Computed values

monolayer WSe$_{2}$, recoil ejection of Se from the surface, kick 25° from the outward normal at a random open azimuth to the Se atom, which has 3 Se-W bonds to the surface and is outermost, 1.51 nm² cell at 0 K, one trajectory after a recoil of 6.472 eV by r²SCAN molecular dynamics → elevation of Se relative to its starting height at an elapsed time of 244.56 fs 3.55 Å